DFT results

With DFT (LDA), we obtain for AgScO2 (P63/mmc) a hole effective mass m_h* harmonically averaged over directions of 1.418 mₑ.